When the Y(Al)-Cl(O) complex in α-aluminium oxide (charge +2, spin 1/2, about C1 symmetry, nucleus: Al with 6 O at 1.84 to 1.98 Å, 1.87 Å from the atom with the most spin) is calculated with DD-PBE0 on HSE06 geometries (remark: the isotropic part lacks core polarization), the ²⁷Al isotropic hyperfine coupling constant is -18.3 MHz and the ²⁷Al dipolar hyperfine coupling b (A_∥ = a_iso + 2b) is 0.95 MHz.
We ran DD-PBE0 on HSE06 geometries on Li(Al) in 2H-aluminum nitride (charge -1, spin 1/2, about C3v symmetry, nucleus: Al with 4 N at 1.82 to 1.92 Å, 3.77 Å from the atom with the most spin, mean of 6 alike) (remark: the isotropic part lacks core polarization) and found that its ²⁷Al isotropic hyperfine coupling constant is -1.42 MHz and its ²⁷Al dipolar hyperfine coupling b (A_∥ = a_iso + 2b) is 0.33 MHz.